formula & symmetry & system & method & remark & surface energy σ [J/m²] & expt. \\
\hline
AgPtRhO₄ & Imma & (100)-oriented surface & r2SCAN meta-GGA & may be polar & 1.55 & - \\
HfTi3N4 & Pm-3m & (100) surface & r2SCAN meta-GGA & - & 1.51 & - \\
CaB2C14 & Fmm2 & (010) surface & r2SCAN meta-GGA & may be polar & 0.62 & - \\
tin ditelluride & P3̄m1 & (101̄2)-oriented surface & r²SCAN+rVV10 & - & 0.31 & - \\
ErMgHg₂ & Fm3̄m & (331)-oriented surface & r2SCAN meta-GGA & - & 1.05 & - \\
AlGe2Si2As & P3m1 & (11-22) surface & r2SCAN meta-GGA & may be polar & 1.23 & - \\
KZnN & P6₃/mmc & (112̄2)-oriented surface & r2SCAN meta-GGA & may be polar & 0.42 & - \\
Cs₂RbGaOS₂ & P2₁/c & (110)-oriented surface & r2SCAN meta-GGA & - & 0.25 & - \\
Ca2Ge7O16 & P-4b2 & (110) surface & r2SCAN meta-GGA & - & 1.15 & - \\
CoAlO₃ & R3̄ & (112̄0)-oriented surface, spin-restricted & r2SCAN meta-GGA & - & 2.39 & - \\
NaGaSnN₂ & P6₃mc & (0001)-oriented surface & r2SCAN meta-GGA & - & 0.95 & - \\
LiMg₂SbP & Cmcm & (100)-oriented surface & DFT-LDA & - & 0.58 & - \\
3C-carborundum & - & (111)-oriented surface & r²SCAN+rVV10 & may be polar & 4.48 & SiC (hexagonal, P63mc): mean surface energy 3 J/m² \\
Heusler Fe₂MnSi & - & (111)-oriented surface & r2SCAN meta-GGA & - & 2.40 & - \\
Li2Cu5S5 & C2 & (221) surface & DFT (PBEsol) & - & 0.49 & - \\
ZrNb₂SbTe₆ & I4/mmm & (211)-oriented surface & r²SCAN+rVV10 & - & 0.87 & - \\
Rb₂PbUO₆ & Fm3̄m & (110)-oriented surface & r2SCAN meta-GGA & - & 0.82 & - \\
orthorhombic I titanium(IV) oxide & - & (111)-oriented surface & r2SCAN meta-GGA & - & 0.95 & TiO2 (brookite, Pbca): mean surface energy 1 J/m² (calorimetry) \\
CoTaO4 & P-421m & (100) surface, no spin & r2SCAN meta-GGA & - & 1.58 & - \\
Sr₆CaBi₂F₁₀ & I4/mmm & (107)-oriented surface & r2SCAN meta-GGA & - & 0.55 & - \\
tetragonal scheelite bismuth vanadium tetraoxide & I4₁/a & (114)-oriented surface & r²SCAN+rVV10 & - & 0.70 & - \\
Co2GaRh3S8 & R-3m & (10-14) surface & r²SCAN+rVV10 & may be polar & 1.23 & - \\
KBaBi & Pnma & (210)-oriented surface & r²SCAN+rVV10 & - & 0.43 & - \\
Sn₆As₇P & C2 & (100)-oriented surface & r²SCAN+rVV10 & - & 0.53 & - \\
ZnIn3N4 & P-43m & (110) surface & r²SCAN+rVV10 & - & 1.61 & - \\
Ba₃AlO₄F & Pnma & (101)-oriented surface & r2SCAN meta-GGA & - & 0.73 & - \\
CuBTe2 & I-42d & (211) surface & r2SCAN meta-GGA & - & 0.47 & - \\
Li₂MgGa & P4̄3m & (111)-oriented surface & r2SCAN meta-GGA & - & 0.82 & - \\
MgBeMn2Ga4Mo3O16 & P3m1 & (11-20) surface & r2SCAN meta-GGA & - & 1.39 & - \\
SrBeSi & P6₃/mmc & (0001)-oriented surface & r2SCAN meta-GGA & - & 1.18 & - \\
CuMgS2 & R3m & (01-12) surface & r2SCAN meta-GGA & perhaps lowered by a distortion & 0.55 & - \\
nickel orthovanadate & Cmce & (111)-oriented surface & r²SCAN+U & - & 1.15 & - \\